Calculated properties

compound, case, theory, remark, result
Rh-on-Rh(100) thermal ALD with bis(ethylene)(cyclopentadienyl)rhodium dosed before O2 in each cycle, "doses: 10 Pa for 2 s then 100 Pa for 10 s, with 5 s purges", a mean-field microkinetic model on rev-vdW-DF2 (worse than guessing on published processes), "this model missed its lab check; the precursor already loosens a ligand as it lands; the model has no sink for the precursor's carbon, so any that stays limits growth; saturation is unsure, as dense layers rebuild the surface; the precursor may go on decomposing, so the real window may end far lower; the film may be impure", "bottom of the ALD process temperature window, scan of 50–400 °C 125 °C"
"thermal ALD of Ir on Ir(211) using sequential pulses of Ir(EtCp)(CHD), O3 and H2", "doses: 10 Pa for 2 s then 100 Pa for 10 s then 100 Pa for 10 s, with 5 s purges, chd: 1,3-cyclohexadiene", a mean-field microkinetic model on optB88-vdW//rev-vdW-DF2 (worse than guessing on published processes), "this model missed its lab check; every site acts as a step edge in the model; the precursor already loosens a ligand as it lands; the model has no sink for the precursor's carbon, so any that stays limits growth; near this end, growth that counts as self-limited may still rise with the dose", "bottom of the ALD process temperature window, scan of 50–400 °C 150 °C"
TiF4/SiH2Cl2 thermal ALD of TiSi2 on Si/Ti-terminated C54-TiSi2(131) (a < b < c axes), "doses: 10 Pa for 2 s then 100 Pa for 10 s, with 5 s purges", a mean-field microkinetic model on RPBE//rev-vdW-DF2 (worse than guessing on published processes), "this model missed its lab check; some by-products' volatility is assumed; saturation is unsure, as dense layers rebuild the surface", "bottom of the ALD process temperature window, scan of 50–400 °C 375 °C; maximum ALD window temperature in a 50–400 °C scan 400 °C"
"thermal ALD of Co on Co(0001) from Co(CH2CHCH2)(CO)3, then O2, then NH3", "doses: 10 Pa for 2 s then 100 Pa for 10 s then 100 Pa for 10 s, with 5 s purges", a mean-field microkinetic model on rev-vdW-DF2 (worse than guessing on published processes), "this model missed its lab check; may miss an oxide, with no Hubbard U; the model has no sink for the precursor's carbon, so any that stays limits growth; saturation is unsure, as dense layers rebuild the surface; rests on which adsorbates are assumed to crowd each other; the precursor may go on decomposing, so the real window may end far lower; the film may be impure", "bottom of the ALD process temperature window, scan of 50–400 °C 100 °C"
"thermal ALD of Ru on Ru(10-11) using (ethylbenzene)(1,3-cyclohexadiene)Ru(0) followed by N2H4", "doses: 10 Pa for 2 s then 100 Pa for 10 s, with 5 s purges, PhEt: ethylbenzene, chd: 1,3-cyclohexadiene", a mean-field microkinetic model on rev-vdW-DF2 (worse than guessing on published processes), "this model missed its lab check; the model has no sink for the precursor's carbon, so any that stays limits growth; rests on which adsorbates are assumed to crowd each other; the precursor may go on decomposing, so the real window may end far lower; the film may be impure", "bottom of the ALD process temperature window, scan of 50–400 °C 400 °C"